{"compound": "amorphous InGaZnO4 of low density (4.75 g/cm³)", "system": "In atom (with a share of the trapped electrons; neighbours O at 2.06, 2.08 and 2.15 Å; nearest metal In at 2.77 Å; 2.06 Å from the defect) at an O vacancy holding one H (charge -1; as H on metal; the missing O was bonded to 2 In and 1 Zn; nearest metals In at 2.1 Å, In at 2.1 Å, Zn at 2.2 Å, Zn at 2.7 Å and Zn at 3.6 Å)", "method": "HSE06 ΔSCF on r2SCAN geometries", "remark": "not checked against measurements; a learned potential made the glass; metals trap two of the electrons, and in HSE06 such forms are almost never as stable as charge +1; without the cell's charged background, about 0.2 eV higher per unit of positive charge", "core-level In 3d binding-energy shift (relative to its element's mean in the defect-free film) [eV]": -0.10}